Computed values

Compound & Space group & Case & Theory & Remark & Result & observed \\
\hline
Ta2MnFe3 & P6_3/mmc & - & r2SCAN+DMFT at 600 K with a fixed double counting & - & DMFT luminous transmittance of a 10 nm thick metallic film 13 %; PM-phase bandgap Eg in the DMFT calculation of optical spectra 0.0 eV; ∫σ_DMFT(ω)dω/∫σ_band(ω)dω for ħω below 0.5 eV 93 %; absorption coefficient at a wavelength of 5000 nm from dynamical mean-field theory 30.5 per μm; reflectivity at 5000 nm (DMFT) 85 %; share of incident solar energy absorbed by a flat surface in DMFT 33.5 % & - \\
rock-salt mercury telluride & - & (331) slab & r2SCAN+rVV10 & - & workfunction 4.81 eV & HgTe (F-43m): work function = 5.9 eV \\
Gd3ScO6 & Cmc2_1 & - & r2SCAN meta-GGA & - & bulk modulus B 141 GPa & - \\
NdGa3(BO3)4 (neodymium gallium borate) & R32 & - & r2SCAN meta-GGA & 4f moments left out & magnetic moment per atom 0.00 μB per atom & - \\
monoclinic Ba2BiTaO6 & - & - & MPB, on r2SCAN with the gap of HSE06 & - & minimum pitch between two waveguides at 633 nm 880 nm & - \\
Sc2Si2O7 (scandium disilicate) & P2_1/m & - & r2SCAN meta-GGA & - & E_f -3.38 eV atom⁻¹ & - \\
Fe8Ir & I4/mmm & - & r2SCAN meta-GGA & - & magnetic moment per atom 2.50 μB per atom & - \\
Ba2GdRuO6 & Fm-3m & - & r2SCAN meta-GGA & - & maximum atomic magnetic moment μ_max 6.81 μB; magnetization 0.00 T; magnetic energy difference ΔE = E_other − EFM (lowest-energy other order) -44 meV per magnetic atom & - \\